Calculated properties

| Crystal | Case | Functional | Remark | Result |
|---|---|---|---|---|
| amorphous phase of In-Ga-Zn-O with 5:1:6 cation stoichiometry | O atom (neighbours Zn at 1.96 Å (which has 4 O), Zn at 1.99 Å (4 O), In at 2.05 Å (5 O); 3.53 Å from the defect) at an O vacancy (charge 0; the missing O was bonded to 2 In and 1 Ga; nearest metals Ga at 1.5 Å, In at 1.8 Å, Zn at 3.2 Å, In at 3.3 Å and Zn at 3.4 Å) | LAK on r2SCAN geometries | such values missed their lab check; a learned potential made the glass; includes a lasting rearrangement of the glass; the sign means little, as η is near 1 | quadrupole coupling C_Q of ¹⁷O -3.59 MHz; field-gradient asymmetry η 0.97 |
| amorphous gallium zinc oxide with an atomic Ga:Zn ratio of 1:5 | O atom (bonded to 3 Zn; 3.15 Å from the defect) at interstitial H (charge -1; as a hydroxyl; nearest metals Ga at 2.4 Å, Zn at 2.5 Å, Zn at 2.5 Å, Zn at 2.6 Å and Zn at 3.0 Å) | DFT-r2SCAN | such values missed their lab check; a learned potential made the glass; it may ionize in a larger cell; metals trap two of the electrons, and in HSE06 such forms are almost never as stable as charge +1; includes a lasting rearrangement of the glass | quadrupole coupling C_Q of ¹⁷O 4.25 MHz; field-gradient asymmetry η 0.69 |
| amorphous InGaZnO4 with a low mass density of 5.53 g cm⁻³ | O atom (bonded to 2 In and 3 Zn; 3.54 Å from the defect) at an O vacancy holding one H (charge -1; as H on metal; the missing O was bonded to 1 In, 1 Ga and 1 Zn; nearest metals Ga at 1.8 Å, Zn at 1.9 Å, In at 2.6 Å, Ga at 2.8 Å and Ga at 3.4 Å) | LAK on r2SCAN geometries | such values missed their lab check; a learned potential made the glass; metals trap two of the electrons, and in HSE06 such forms are almost never as stable as charge +1 | quadrupole coupling C_Q of ¹⁷O -1.33 MHz |
| amorphous In-Ga-Zn oxide (In:Ga:Zn = 3:2:1) | O atom (bonded to 2 In, 1 Ga and 1 Zn; 2.84 Å from the defect) at an O vacancy (charge +2; the missing O was bonded to 2 In and 1 Zn; nearest metals In at 2.3 Å, In at 2.6 Å, Zn at 2.8 Å, Ga at 2.9 Å and Ga at 3.4 Å) | LAK on r2SCAN geometries | such values missed their lab check; a learned potential made the glass | quadrupole coupling C_Q of ¹⁷O -2.31 MHz |
| amorphous In-Ga-Zn oxide (In:Ga:Zn = 1:4:1) | O atom (bonded to 2 Ga and 2 Zn; 2.66 Å from the defect) at an O vacancy holding one H (charge -1; as H on metal; the missing O was bonded to 3 Ga; nearest metals Ga at 1.8 Å, Ga at 2.0 Å, Ga at 2.3 Å, In at 2.8 Å and Ga at 2.9 Å) | HSE06 on r2SCAN geometries | such values missed their lab check; a learned potential made the glass; metals trap two of the electrons, and in HSE06 such forms are almost never as stable as charge +1; includes a lasting rearrangement of the glass | quadrupole coupling C_Q of ¹⁷O -3.48 MHz |
| amorphous phase of In-Ga-Zn-O with 4:1:1 cation stoichiometry | O atom (bonded to 3 In and 1 Zn; 3.43 Å from the defect) at interstitial H (charge +1; as a hydroxyl; nearest metals In at 2.5 Å, In at 2.6 Å, In at 2.8 Å, Ga at 3.1 Å and In at 3.1 Å) | DFT-r2SCAN | such values missed their lab check; a learned potential made the glass | quadrupole coupling C_Q of ¹⁷O -3.15 MHz; field-gradient asymmetry η 0.67 |
| amorphous phase of In-Ga-Zn-O with 3:1:2 cation stoichiometry | O atom (of a hydroxyl; neighbours In at 2.12 Å (which has 5 O), In at 2.14 Å (5 O); H at 0.981 Å; 0.98 Å from the defect) at interstitial H (charge +1; as a hydroxyl; nearest metals In at 2.6 Å, In at 2.7 Å, In at 2.7 Å, Zn at 2.9 Å and Ga at 3.0 Å) | DFT-r2SCAN | such values missed their lab check; a learned potential made the glass; the structure isn't a minimum in HSE06 | quadrupole coupling C_Q of ¹⁷O 6.46 MHz; field-gradient asymmetry η 0.63 |
| amorphous indium zinc oxide with an atomic In:Zn ratio of 2:1 | O atom (bonded to 3 In and 1 Zn at 2.10 to 2.36 Å), pristine, quenched model 2 | r2SCAN with semicore states | such values missed their lab check; a learned potential made the glass | quadrupole coupling C_Q of ¹⁷O 2.30 MHz |